Computed values

gaseous TaHCl3, name: trichlorohydridotantalum
functional: ωB97M-V//ωB97X-D3(BJ)
Ta 5d share of the orbital emptied by vertical ionization: 75 %
Cl 3p share of the orbital emptied by vertical ionization: 18 %
share of the orbital emptied by vertical ionization that lies outside the free atoms' occupied shells: 5 %
root-mean-square radius of the orbital emptied by vertical ionization: 1.6 Å